CN* on Co(0001) | rev-vdW-DF2 | net Bader charge on the adsorbate -0.94 e | work function change on adsorption (one adsorbate per 0.85 nm²) 0.12 eV | highest harmonic wavenumber of the adsorbate 1524 cm-1
cyclo[CH₂CH₂CH₂CH₂CH₂CH₂CH₂CH] ring adsorbed on Si-terminated PtSi(011) (b < a < c setting) | rev-vdW-DF2 | net Bader charge on the adsorbate -0.57 e | work function change on adsorption (one adsorbate per 1.58 nm²) -0.36 eV | highest harmonic wavenumber of the adsorbate 2974 cm-1
Ti(CH3)Cp2 adsorbed on Al-terminated Al3Ti(110) | rev-vdW-DF2 | net Bader charge on the adsorbate -0.31 e | work function change on adsorption (one adsorbate per 1.87 nm²) -0.77 eV | highest harmonic wavenumber of the adsorbate 3158 cm-1
SiH3SiH2 adsorbed on Mo(110) precovered with 8.9 Cl per nm², 1.12 nm² cell | rev-vdW-DF2 (remark: an adsorbed state may be short-lived) | net Bader charge on the adsorbate -0.11 e | work function change on adsorption 0.35 eV | highest harmonic wavenumber of the adsorbate 2182 cm-1
cyclo[CH₂CH₂CH₂CHCHCH] ring on Si-terminated MoSi₂(112) (tetragonal phase) | rev-vdW-DF2 | net Bader charge on the adsorbate -1.63 e | work function change on adsorption (one adsorbate per 1.24 nm²) -0.42 eV | highest harmonic wavenumber of the adsorbate 2961 cm-1
CH2CHC adsorbed on Si-terminated ZrSi2(021) (axes c < a < b) | rev-vdW-DF2 | net Bader charge on the adsorbate -1.82 e | work function change on adsorption (one adsorbate per 0.92 nm²) -0.38 eV | highest harmonic wavenumber of the adsorbate 3004 cm-1
clean alpha-phase MoO₃(010) substrate after HfI₄ adsorption, adsorbed as the whole molecule, 0.77 per square nanometre | r²SCAN+rVV10 (remark: the gap nearly closes, so it's sensitive to the cell and method; at best metastable, as a reacted form is lower in r2SCAN+rVV10) | net Bader charge on the adsorbate 0.29 e | vacuum level shift on adsorption 0.30 eV
CCHCHCHCHC adsorbed on Ir(111) precovered with 5.8 O per nm², 1.03 nm² cell | rev-vdW-DF2 | net Bader charge on the adsorbate -0.42 e | work function change on adsorption -0.99 eV | highest harmonic wavenumber of the adsorbate 3075 cm-1
CH3CH(CH3)NC(CH2)NCH(CH3)CH3 adsorbed on Si-terminated CoSi2(111) | rev-vdW-DF2 | net Bader charge on the adsorbate -1.30 e | work function change on adsorption (one adsorbate per 1.49 nm²) -0.84 eV | highest harmonic wavenumber of the adsorbate 3167 cm-1
C2 adsorbed on Al-terminated γ-TiAl(110) | rev-vdW-DF2 | net Bader charge on the adsorbate -2.21 e | work function change on adsorption (one adsorbate per 1.37 nm²) -0.02 eV | highest harmonic wavenumber of the adsorbate 1712 cm-1
SiMe3Cl adsorbed on hydroxylated anatase TiO2(001), with 4.7 terminal OH per nm², coverage 0.78 per nm², intact | r²SCAN+rVV10 (remark: the real surface's reconstruction is left out) | net Bader charge on the adsorbate 0.03 e | vacuum level shift on adsorption -0.20 eV
Ni(iPr-dad) adsorbed on Ni(111), iPr-dad: 1,4-diisopropyl-1,4-diazabutadiene | rev-vdW-DF2 | net Bader charge on the adsorbate -0.02 e | work function change on adsorption (one adsorbate per 1.32 nm²) -1.17 eV | highest harmonic wavenumber of the adsorbate 3044 cm-1
acac adsorbed on Rh(211), acac: acetylacetonate | rev-vdW-DF2 | net Bader charge on the adsorbate -0.56 e | work function change on adsorption (one adsorbate per 1.07 nm²) -0.41 eV | highest harmonic wavenumber of the adsorbate 3050 cm-1
Sn(NMe2)4 adsorbed on Si(100)-(2×1), with one Cl on each dimer atom, coverage 0.85 per nm², intact | r²SCAN+rVV10 (remark: the gap nearly closes, so it's sensitive to the cell and method; at best metastable, as a reacted form is lower in r2SCAN+rVV10) | net Bader charge on the adsorbate 0.04 e | vacuum level shift on adsorption -0.16 eV
CH₃CH₂CH₂C/NiSi(111) with mixed Ni/Si termination | rev-vdW-DF2 | net Bader charge on the adsorbate -1.60 e | work function change on adsorption (one adsorbate per 1.16 nm²) -0.31 eV | highest harmonic wavenumber of the adsorbate 3013 cm-1
AlMe3 adsorbed on amorphous SiO2 with 4.1 OH per nm², adsorbed as the whole molecule, 0.69 per square nanometre | r²SCAN+rVV10 (remark: one small patch, and a learned potential made the glass; the surface is metastable, as it has a lower form; at best metastable, as a reacted form is lower in r2SCAN+rVV10) | net Bader charge on the adsorbate 0.03 e | vacuum level shift on adsorption 0.50 eV
O₂ on the hydroxylated (111) surface of cubic bixbyite In₂O₃, 3.4 bridging OH nm⁻², adsorbed as the whole molecule, 0.56 per square nanometre | r²SCAN+rVV10 | net Bader charge on the adsorbate -0.03 e | vacuum level shift on adsorption -0.04 eV | magnitude of the adsorbate's Hirshfeld spin moment 1.95 μB
CH3NHC adsorbed on W(110) | rev-vdW-DF2 | net Bader charge on the adsorbate -0.87 e | work function change on adsorption (one adsorbate per 1.14 nm²) -0.71 eV | highest harmonic wavenumber of the adsorbate 3355 cm-1
atomic F adsorbed on GaN(0001), with three Cl for every four top Ga atoms, coverage of 0.95 nm⁻² | r²SCAN+rVV10 (remark: the slab has an unscreened polarization field; at best metastable, as a reacted form is lower in r2SCAN+rVV10) | net Bader charge on the adsorbate -0.74 e | vacuum level shift on adsorption 0.09 eV | magnitude of the adsorbate's Hirshfeld spin moment 0.04 μB
adsorbed C₂H₄ on the aluminum-terminated (001) surface of θ-phase CuAl₂ precovered by 10.9 oxygen atoms per square nanometer, 1.46 nm² of surface per periodic cell | rev-vdW-DF2 (remark: the surface itself rearranges; the layer rearranges into a higher form than its reference, and a lower one may exist; the layer has a lower arrangement that the search missed; may include a further rebuilding of the surface) | net Bader charge on the adsorbate -1.50 e | work function change on adsorption -0.33 eV | highest harmonic wavenumber of the adsorbate 2938 cm-1
CCHC(C)CHCHCC* on Ru(0001) | rev-vdW-DF2 | net Bader charge on the adsorbate -1.75 e | work function change on adsorption (one adsorbate per 1.02 nm²) -0.62 eV | highest harmonic wavenumber of the adsorbate 3062 cm-1
SiMe3(OEt) adsorbed on bare β-Mo2N(001), adsorbed as the whole molecule, 0.69 per square nanometre | r²SCAN+rVV10 (remark: the surface is metastable, as it has a lower form) | net Bader charge on the adsorbate -0.11 e | work function change on adsorption -0.86 eV
BBB* on Si-terminated NiSi₂(111) | rev-vdW-DF2 (remark: the surface itself rearranges) | net Bader charge on the adsorbate -1.84 e | work function change on adsorption (one adsorbate per 1.15 nm²) 0.21 eV | highest harmonic wavenumber of the adsorbate 958 cm-1
Hf(HN(CH3)2)(NH2)Cp adsorbed on Hf/N-terminated HfN(100) | rev-vdW-DF2 (remark: the program warned about an electronic state) | net Bader charge on the adsorbate -0.04 e | work function change on adsorption (one adsorbate per 1.54 nm²) -0.29 eV | highest harmonic wavenumber of the adsorbate 3407 cm-1
CCHCHCC adsorbed on Al/Co-terminated CoAl(110) | rev-vdW-DF2 | net Bader charge on the adsorbate -1.64 e | work function change on adsorption (one adsorbate per 0.91 nm²) -0.56 eV | highest harmonic wavenumber of the adsorbate 3085 cm-1
N2H4 adsorbed on a free monolayer of WSe2, coverage 0.66 per nm², intact | r²SCAN+rVV10 | net Bader charge on the adsorbate 0.01 e | vacuum level shift on adsorption -0.19 eV
Si(nPr)Cl3 adsorbed on hydroxylated monoclinic HfO2(-111), with 2.3 terminal OH and 2.3 bridging OH per nm², coverage 0.76 per nm², intact | r²SCAN+rVV10 (remark: at best metastable, as a reacted form is lower in r2SCAN+rVV10) | net Bader charge on the adsorbate 0.07 e | vacuum level shift on adsorption 0.02 eV
CoCp(CO)2 adsorbed on amorphous Si3N4 with 4.3 NH2 and 4.3 NH per nm², adsorbed as the whole molecule, 0.86 per square nanometre | r²SCAN+rVV10 (remark: one small patch, and a learned potential made the glass; the surface is metastable, as it has a lower form) | net Bader charge on the adsorbate -0.02 e | vacuum level shift on adsorption 0.02 eV
AlHCl adsorbed on Cu(111) | rev-vdW-DF2 | net Bader charge on the adsorbate 0.55 e | work function change on adsorption (one adsorbate per 0.9 nm²) 0.32 eV | highest harmonic wavenumber of the adsorbate 1387 cm-1
AlMeCl2 adsorbed on bare cubic TaN(100), distorted, adsorbed as the whole molecule, 0.65 per square nanometre | r²SCAN+rVV10 (remark: the thin slab distorts; the surface is metastable, as it has a lower form) | net Bader charge on the adsorbate 0.06 e | work function change on adsorption 0.13 eV
HfCl4 adsorbed on bare bixbyite Y2O3(111), coverage 0.52 per nm², intact | r²SCAN+rVV10 (remark: at best metastable, as a reacted form is lower in r2SCAN+rVV10) | net Bader charge on the adsorbate -0.37 e | vacuum level shift on adsorption 0.49 eV
MeNH2 adsorbed on hydroxylated α-Al2O3(0001), with 15.3 bridging OH per nm², coverage 0.73 per nm², intact | r²SCAN+rVV10 | net Bader charge on the adsorbate 0.02 e | vacuum level shift on adsorption -0.15 eV